First-principles data

Q: What does G0W0 from r²SCAN + r²SCAN+rVV10 relaxation energies give for the gold interstitial (Au_{i}) in h-BN (remark: a lower state may be missing; spin-orbit coupling matters here, and is left out; less sure for a partly filled d or f shell; the host's gap may be too narrow; not converged with the cell's size; not checked against measurements)?
A: The (+/0) defect level above the top of the valence band is 3.52 eV and the (0/-) defect level above the top of the valence band is 3.86 eV.